Q: What does GGA-PBEsol give for GaHg2AgSe2S2 (No. 1)?
A: The heat of formation is -0.34 eV/atom.